Calculated properties

| crystal | symmetry | case | theory | result |
|---|---|---|---|---|
| Mo11Cr | Cmmm | - | PET-OMat-S (machine-learned potential) | lowest zone-centre optic mode frequency (negative when imaginary) 133.8 cm-1 |
| BaMgAl3 | I-4m2 | - | HISS | lowest zone-centre optic mode frequency (negative when imaginary) 112.8 cm-1 |
| LaCN2Cl | P21/m | -3.6% biaxial strain in the (001) plane | GGA-PBEsol | lowest zone-centre optic mode frequency (negative when imaginary) 81.87 cm-1; average ε_∞ 4.968; direction-averaged n(0) 2.229 |
| ordered Mg0.375Zn0.625S0.75Te0.25 | P3m1 | - | GGA-PBEsol | lowest zone-centre optic mode frequency (negative when imaginary) 21.13 cm-1 |
| Co2Pt3Ni2 | Cm | - | MACE-MPA-0 (machine-learned potential) | lowest zone-centre optic mode frequency (negative when imaginary) 75.93 cm-1 |
| Hf3RhFe2Al3 | P-62m | - | MACE-MPA-0 (machine-learned potential) | lowest zone-centre optic mode frequency (negative when imaginary) 67.50 cm-1 |
| TaWIr6 | P-6m2 | - | SevenNet-0 (machine-learned potential) | lowest zone-centre optic mode frequency (negative when imaginary) 57.92 cm-1 |
| Nb2FeCoNi2GaAl | Pmm2 | - | SevenNet-0 (machine-learned potential) | lowest zone-centre optic mode frequency (negative when imaginary) -64.92 cm-1 |
| Fe3GaN | Cmcm | - | MACE-MPA-0 (machine-learned potential) | lowest zone-centre optic mode frequency (negative when imaginary) 78.61 cm-1 |
| Ti2MoRh | Fm-3m | - | PET-OMat-S (machine-learned potential) | lowest zone-centre optic mode frequency (negative when imaginary) 192.1 cm-1 |
| SiGeO4 | Cmmm | - | r²SCAN | lowest zone-centre optic mode frequency (negative when imaginary) 196.2 cm-1 |
| Li2CuAsS4 | Pc | - | PET-MAD-S 1.6 (machine-learned potential) | lowest zone-centre optic mode frequency (negative when imaginary) 65.86 cm-1 |
| K2NbVS4 | P-6m2 | - | r²SCAN | lowest zone-centre optic mode frequency (negative when imaginary) 57.90 cm-1 |
| Gd4BiSbS4 | P4/mmm | - | r²SCAN | lowest zone-centre optic mode frequency (negative when imaginary) -25.07 cm-1 |
| V9Cr4 | R-3m | - | GGA-PBEsol | lowest zone-centre optic mode frequency (negative when imaginary) 90.85 cm-1 |
| Mn2CoZnC | P4/mmm | - | PET-OMat-S (machine-learned potential) | lowest zone-centre optic mode frequency (negative when imaginary) 157.1 cm-1 |